Simulation summary

Within r2SCAN+rVV10 with HSE06 band edges, PtAs₂ (100) (Pa3̄)/CdS (100) (F4̄3m) is found to have an Ec(PtAs₂) - Ec(CdS) of -0.683 eV.